Computed values

- amorphous oxide of Ga and Zn in the atomic ratio 5:1, Ga atom (bonded to 5 O; 3.48 Å from the defect) at an O vacancy holding one H (charge +1; as H on metal; the missing O was bonded to 2 Ga and 1 Zn; nearest metals Ga at 2.0 Å, Ga at 2.0 Å, Zn at 2.6 Å, Ga at 3.1 Å and Ga at 3.3 Å): r2SCAN meta-GGA (remark: such values missed their lab check; a learned potential made the glass; the sign means little, as η is near 1) nuclear quadrupole coupling constant C_Q of ⁷¹Ga 17.1 MHz, asymmetry η$_{Q}$ of the quadrupole coupling tensor 0.99
- Ga$_{2}$O$_{3}$ in the amorphous phase, Ga atom (bonded to 4 O at 1.83 to 1.92 Å) (the lower in coupling of 2 such), no defects, quench #6: LAK on r²SCAN geometries (remark: such values missed their lab check; a learned potential made the glass; the sign means little, as η is near 1) nuclear quadrupole coupling constant C_Q of ⁷¹Ga -18.2 MHz